At the PBE+D3 level, In3GaSe2S2 (P3m1) shows an effective mass of electrons of 0.12 mₑ.